First-principles data

TaH (Cccm) by DFT-r2SCAN => width of the hyperbolic region 0.00 eV, interband ε$_{2}$ averaged over 800–2500 nm 30
Y$_{3}$Rh$_{2}$Ir (P4/mmm) by DFT-r2SCAN => width of the hyperbolic region 0.00 eV, interband ε$_{2}$ averaged over 800–2500 nm 41
MgCu2Zn3 (Cmcm) by DFT-r2SCAN => width of the hyperbolic region 0.00 eV, interband ε$_{2}$ averaged over 800–2500 nm 49
Pt$_{4}$Zn$_{4}$Ga$_{3}$ (Immm) by DFT-r2SCAN => width of the hyperbolic region 0.00 eV, interband ε$_{2}$ averaged over 800–2500 nm 35
Mg$_{6}$PdAu$_{2}$ (P$\bar{3}$m1) by DFT-r2SCAN => width of the hyperbolic region 0.00 eV, interband ε$_{2}$ averaged over 800–2500 nm 30
Ca$_{2}$Pd$_{3}$AuSb$_{4}$ (P$\bar{4}$m2) by DFT-r2SCAN => width of the hyperbolic region 0.00 eV, interband ε$_{2}$ averaged over 800–2500 nm 35
Sr$_{2}$AgAu$_{3}$Ge$_{4}$ (P$\bar{4}$m2) by DFT-r2SCAN => width of the hyperbolic region 0.00 eV, interband ε$_{2}$ averaged over 800–2500 nm 32
Mg$_{7}$Ag$_{3}$ (C2/m) by DFT-r2SCAN => width of the hyperbolic region 0.00 eV, interband ε$_{2}$ averaged over 800–2500 nm 52
V$_{6}$CrNi (Cmmm) by DFT-r2SCAN => width of the hyperbolic region 0.00 eV, interband ε$_{2}$ averaged over 800–2500 nm 72
Sn2Se2S (Immm) by r2SCAN+rVV10 => width of the hyperbolic region 0.51 eV, interband ε$_{2}$ averaged over 800–2500 nm 9.0
Ni$_{5}$ZnAl$_{4}$ (P4/mmm) by DFT-r2SCAN => width of the hyperbolic region 0.00 eV, interband ε$_{2}$ averaged over 800–2500 nm 13
Pd5CuAu6 (Immm) by DFT-r2SCAN => width of the hyperbolic region 0.00 eV, interband ε$_{2}$ averaged over 800–2500 nm 26
ScTiAg (Cmcm) by DFT-r2SCAN => width of the hyperbolic region 0.00 eV, interband ε$_{2}$ averaged over 800–2500 nm 39
Sc$_{6}$CN$_{2}$S$_{3}$ (C2/m) by DFT-r2SCAN => width of the hyperbolic region 0.27 eV, interband ε$_{2}$ averaged over 800–2500 nm 0.67
ZnNiTe (R3m) by r2SCAN+rVV10 => width of the hyperbolic region 0.27 eV, interband ε$_{2}$ averaged over 800–2500 nm 12
Sr$_{2}$Pt$_{2}$In (Immm) by DFT-r2SCAN => width of the hyperbolic region 0.00 eV, interband ε$_{2}$ averaged over 800–2500 nm 26
Mg$_{3}$Zn$_{3}$Ga (C2/m) by DFT-r2SCAN => width of the hyperbolic region 0.00 eV, interband ε$_{2}$ averaged over 800–2500 nm 48
Ta$_{8}$W (I4/mmm) by DFT-r2SCAN => width of the hyperbolic region 0.00 eV, interband ε$_{2}$ averaged over 800–2500 nm 22
LaNi3AuGa (P2/m) by DFT-r2SCAN => width of the hyperbolic region 0.00 eV, interband ε$_{2}$ averaged over 800–2500 nm 43
Ca$_{2}$HfNbN$_{4}$ (P2/m) by DFT-r2SCAN => width of the hyperbolic region 0.00 eV, interband ε$_{2}$ averaged over 800–2500 nm 1.4
Mg$_{2}$RhSn$_{2}$ (C2/m) by DFT-r2SCAN => width of the hyperbolic region 0.00 eV, interband ε$_{2}$ averaged over 800–2500 nm 34
CaPdIn6 (P4/mmm) by DFT-r2SCAN => width of the hyperbolic region 0.00 eV, interband ε$_{2}$ averaged over 800–2500 nm 34
Ca$_{5}$Pd$_{4}$In (P4/mmm) by DFT-r2SCAN => width of the hyperbolic region 0.00 eV, interband ε$_{2}$ averaged over 800–2500 nm 31
Ta14NbW (Cmmm) by DFT-r2SCAN => width of the hyperbolic region 0.00 eV, interband ε$_{2}$ averaged over 800–2500 nm 18